| formula | symmetry | case | functional | density of states within about 0.4 eV of the Fermi level [states/eV per atom] |
|---|---|---|---|---|
| SnGeIn$_4$Se$_8$ | R3m | neutral In-on-Se antisite (next to 1 Ge and 3 In), 28-atom cell | HISS | 0.141 |